DFT results

When SrAu₁₀Sn [Pmmm] is calculated with r²SCAN, the Sr 4d PDOS at EF (states/eV/Sr atom) is 0.32, the Au 5d PDOS at EF (states/eV/Au atom) is 0.10, the Sn 5s PDOS at EF (states/eV/Sn atom) is 0.067 and the Sn 5p PDOS at EF (states/eV/Sn atom) is 1.24. When Sc2Ni3Si [R-3m] is calculated with r²SCAN, the Sc 3d PDOS at EF (states/eV/Sc atom) is 0.51, the Ni 3d PDOS at EF (states/eV/Ni atom) is 0.35 and the Si 3p PDOS at EF (states/eV/Si atom) is 0.28. When Sr₂PdZn₄Ge₃ [P4̄m2] is calculated with r²SCAN, the Sr 4d PDOS at EF (states/eV/Sr atom) is 0.40, the Pd 4d PDOS at EF (states/eV/Pd atom) is 0.17, the Zn 3d PDOS at EF (states/eV/Zn atom) is 0.013, the Ge 4s PDOS at EF (states/eV/Ge atom) is 0.017 and the Ge 4p PDOS at EF (states/eV/Ge atom) is 0.38. We ran r²SCAN on Rh₂VGe [I4/mmm] and found that its Rh 4d PDOS at EF (states/eV/Rh atom) is 0.25, its V 3d PDOS at EF (states/eV/V atom) is 0.87, its Ge 4s PDOS at EF (states/eV/Ge atom) is 0.016 and its Ge 4p PDOS at EF (states/eV/Ge atom) is 0.12. We ran r²SCAN on Pd₄Au₃Bi₂ [C2/m] and found that its Pd 4d PDOS at EF (states/eV/Pd atom) is 0.30, its Au 5d PDOS at EF (states/eV/Au atom) is 0.10, its Bi 6s PDOS at EF (states/eV/Bi atom) is 0.088 and its Bi 6p PDOS at EF (states/eV/Bi atom) is 0.48. We ran r²SCAN on DyNi2Ga3 [P6/mmm] and found that its Dy 5d PDOS at EF (states/eV/Dy atom) is 0.52, its Ni 3d PDOS at EF (states/eV/Ni atom) is 0.37, its Ga 4s PDOS at EF (states/eV/Ga atom) is 0.046 and its Ga 4p PDOS at EF (states/eV/Ga atom) is 0.19. When Sc₂TiNi₂ [P4/mbm] is calculated with r²SCAN, the Sc 3d PDOS at EF (states/eV/Sc atom) is 1.03, the Ti 3d PDOS at EF (states/eV/Ti atom) is 1.17 and the Ni 3d PDOS at EF (states/eV/Ni atom) is 0.41. We ran r²SCAN on RbAu4In2 [I4/mcm] and found that its Au 5d PDOS at EF (states/eV/Au atom) is 0.068, its In 5s PDOS at EF (states/eV/In atom) is 0.075 and its In 5p PDOS at EF (states/eV/In atom) is 0.52.